DFT results

Compound & System & Functional & Remark & Result \\
\hline
Mo(110), with half a layer of O in threefold hollows (2×1) & surface Mo atom (bonded to O and 10 Mo, and to O of the adsorbate; 1.1 Å below the adsorbate-free surface's top heavy atom; one of 2 alike) beside reacted SiMe3(OEt) (split into C3H9Si (on O) and C2H5O (on Mo)), coverage 0.89 per nm² & r2SCAN+rVV10 & other products may be lower & Mo-O bond distance 2.08 Å; shortest Mo–Mo bond 2.60 Å; largest bonded Mo–Mo distance 3.23 Å; Mo(surface)-O(adsorbate) bond distance 2.20 Å \\
bare InP(110) & Mo atom (in ClMoO2; bonded to 2 O and Cl, and to P of the surface) of the adsorbed product of the step MoO2Cl2 → MoO2Cl* + Cl*, coverage 0.68 per nm² & r2SCAN+rVV10 & the product may have lower forms & Mo-O bond distance 1.72 Å; Mo-Cl bond distance 2.24 Å; bond length between adsorbate Mo and surface P 2.35 Å; vertical offset Δz from the highest non-H atom of the pre-adsorption surface 1.2 Å \\